amorphous In-Ga-Zn oxide (In:Ga:Zn = 3:2:1), O atom (bonded to 1 In, 1 Ga and 1 Zn; 2.57 Å from the defect) at interstitial H (charge -1; as a hydroxyl; nearest metals Ga at 2.4 Å, In at 2.5 Å, In at 2.8 Å, In at 3.0 Å and In at 3.6 Å) | HSE06 on r²SCAN geometries (remark: such values missed their lab check; a learned potential made the glass; it may ionize in a larger cell; metals trap two of the electrons, and in HSE06 such forms are almost never as stable as charge +1) | C_Q (e²qQ/h) of ¹⁷O 5.11 MHz
amorphous In-Zn oxide (In:Zn = 5:1), O atom (bonded to 3 In at 2.12 to 2.19 Å), defect-free, quenched sample 3 | r²SCAN with semicore states (remark: such values missed their lab check; a learned potential made the glass) | C_Q (e²qQ/h) of ¹⁷O 5.23 MHz
amorphous In-Ga-Zn oxide (In:Ga:Zn = 1:1:4), O atom (bonded to 1 In and 2 Zn at 1.92 to 2.06 Å), defect-free, quenched sample 5 | LAK on r²SCAN geometries (remark: such values missed their lab check; a learned potential made the glass) | C_Q (e²qQ/h) of ¹⁷O 3.54 MHz
amorphous gallium zinc oxide with an atomic Ga:Zn ratio of 1:5, O atom (bonded to 2 Ga and 1 Zn; to 2 Ga and 2 Zn without the defect; 2.91 Å from the defect) at an O vacancy holding two H (charge +2; as one H on metal and a hydroxyl; the missing O was bonded to 2 Ga and 1 Zn; nearest metals Ga at 1.7 Å, Zn at 2.0 Å, Ga at 2.9 Å, Zn at 3.0 Å and Ga at 3.3 Å) | LAK on r²SCAN geometries (remark: such values missed their lab check; a learned potential made the glass; the sign means little, as η is near 1) | C_Q (e²qQ/h) of ¹⁷O 3.94 MHz
amorphous indium zinc oxide with an atomic In:Zn ratio of 1:5, O atom (bonded to 2 In and 2 Zn; 2.42 Å from the defect) at an O vacancy (charge +2; the missing O was bonded to 2 In and 2 Zn; nearest metals In at 2.2 Å, Zn at 2.2 Å, In at 2.4 Å, Zn at 2.5 Å and Zn at 3.2 Å) | HSE06 on r²SCAN geometries (remark: such values missed their lab check; a learned potential made the glass; the structure isn't a minimum in HSE06) | C_Q (e²qQ/h) of ¹⁷O 3.27 MHz
amorphous-phase In2O3, O atom (bonded to 3 In; 3.20 Å from the defect) at an O vacancy (charge +2; the missing O was bonded to 3 In; nearest metals In at 2.3 Å, In at 2.4 Å, In at 3.3 Å, In at 3.4 Å and In at 4.0 Å) | LAK on r²SCAN geometries (remark: such values missed their lab check; a learned potential made the glass; includes a lasting rearrangement of the glass) | C_Q (e²qQ/h) of ¹⁷O 4.44 MHz
amorphous In-Ga oxide (In:Ga = 2:1), O atom (bonded to 2 In and 2 Ga at 1.98 to 2.19 Å), defect-free, quenched sample 4 | LAK on r²SCAN geometries (remark: such values missed their lab check; a learned potential made the glass) | C_Q (e²qQ/h) of ¹⁷O 1.72 MHz
amorphous In-Ga-Zn oxide (In:Ga:Zn = 1:4:1), O atom (bonded to 1 Ga and 2 Zn; 3.79 Å from the defect) at interstitial H (charge -1; as a hydroxyl; nearest metals Zn at 2.4 Å, Ga at 2.5 Å, In at 2.6 Å, Zn at 2.7 Å and Zn at 2.7 Å) | LAK on r²SCAN geometries (remark: such values missed their lab check; a learned potential made the glass; it may ionize in a larger cell; metals trap two of the electrons, and in HSE06 such forms are almost never as stable as charge +1) | C_Q (e²qQ/h) of ¹⁷O 4.51 MHz
a-In–Ga–Zn–O with cation ratio In:Ga:Zn = 2:3:1, O atom (bonded to 1 In and 2 Ga at 1.86 to 2.24 Å), quenched structure 3, no defects | LAK on r²SCAN geometries (remark: such values missed their lab check; a learned potential made the glass) | C_Q (e²qQ/h) of ¹⁷O 4.65 MHz
amorphous indium gallium oxide with an atomic In:Ga ratio of 1:2, O atom (bonded to 1 In and 3 Ga; 2.72 Å from the defect) at an O vacancy holding two H (charge +2; as one H on metal and a hydroxyl; the missing O was bonded to 3 Ga; nearest metals Ga at 1.8 Å, Ga at 2.3 Å, Ga at 2.7 Å, Ga at 3.0 Å and Ga at 3.0 Å) | LAK on r²SCAN geometries (remark: such values missed their lab check; a learned potential made the glass) | C_Q (e²qQ/h) of ¹⁷O 3.49 MHz
a-In–Ga–Zn–O with cation ratio In:Ga:Zn = 10:1:1, O atom (bonded to 4 In at 2.13 to 2.46 Å), quenched structure 7, no defects | LAK on r²SCAN geometries (remark: such values missed their lab check; a learned potential made the glass) | C_Q (e²qQ/h) of ¹⁷O -3.59 MHz
amorphous gallium zinc oxide with an atomic Ga:Zn ratio of 1:1, O atom (bonded to 2 Ga and 1 Zn at 1.84 to 1.93 Å), quenched structure 7, no defects | LAK on r²SCAN geometries (remark: such values missed their lab check; a learned potential made the glass) | C_Q (e²qQ/h) of ¹⁷O 4.14 MHz
amorphous indium gallium oxide with an atomic In:Ga ratio of 1:5, O atom (neighbours Ga at 1.86 Å (which has 4 O), Ga at 1.91 Å (4 O), Ga at 2.03 Å (4 O); 1.69 Å from the defect) at an O vacancy (charge +2; the missing O was bonded to 3 Ga; nearest metals Ga at 2.2 Å, Ga at 2.3 Å, Ga at 2.3 Å, Ga at 3.4 Å and In at 3.4 Å) | LAK on r²SCAN geometries (remark: such values missed their lab check; a learned potential made the glass) | C_Q (e²qQ/h) of ¹⁷O 5.29 MHz | quadrupole asymmetry parameter η 0.28
amorphous gallium zinc oxide with an atomic Ga:Zn ratio of 2:1, O atom (bonded to 1 Ga and 2 Zn; 2.95 Å from the defect) at an O vacancy (charge 0; the missing O was bonded to 2 Ga and 1 Zn; nearest metals Ga at 1.2 Å, Ga at 1.5 Å, Zn at 2.7 Å, Ga at 3.5 Å and Zn at 3.6 Å) | r²SCAN (remark: such values missed their lab check; a learned potential made the glass; includes a lasting rearrangement of the glass) | C_Q (e²qQ/h) of ¹⁷O 4.60 MHz | quadrupole asymmetry parameter η 0.80
amorphous In-Zn oxide (In:Zn = 1:2), O atom (bonded to 4 Zn; 3.05 Å from the defect) at an O vacancy with two H 4.1 and 4.2 Å away (charge 0; as two H on metals; the missing O was bonded to 4 In; the metals nearest to the vacant site are In at 2.3 Å, In at 2.6 Å, In at 2.6 Å, In at 2.8 Å and Zn at 3.0 Å) | HSE06 on r²SCAN geometries (remark: such values missed their lab check; a learned potential made the glass) | C_Q (e²qQ/h) of ¹⁷O 2.73 MHz
amorphous indium zinc oxide with an atomic In:Zn ratio of 1:1, O atom (bonded to 3 In; 3.87 Å from the defect) at an O vacancy holding two H (charge +2; as one H on metal and a hydroxyl; the missing O was bonded to 2 In and 2 Zn; nearest metals Zn at 1.9 Å, In at 2.1 Å, Zn at 2.6 Å, In at 3.0 Å and In at 3.6 Å) | LAK on r²SCAN geometries (remark: such values missed their lab check; a learned potential made the glass) | C_Q (e²qQ/h) of ¹⁷O 3.38 MHz